SnWO5 (Pm, No. 6) was studied in WC, where its theoretical bandgap equals 1.81 eV.

A neutral Sb vacancy defect in K2AgBiSb2 (P-4m2, No. 115) (24-atom simulation cell, with respect to the elemental phases) was studied in PET-OMat-S (machine-learned potential), where its E_form equals 0.70 eV.